Calculations on [Mn(NH<sub>3</sub>)<sub>3</sub>(OH)(H<sub>2</sub>O)]⁺(aq) (trigonal bipyramidal, sextet) with ωB97M-V/SMD//B3LYP-D4 with no outer waters yield a lowest Wiberg bond order from Mn to ammonia of 0.18, a highest Wiberg bond order from Mn to ammonia of 0.20, a bond order between manganese and coordinated OH⁻ from Wiberg analysis of 0.34 and a Wiberg bond order between Mn and coordinated water of 0.10.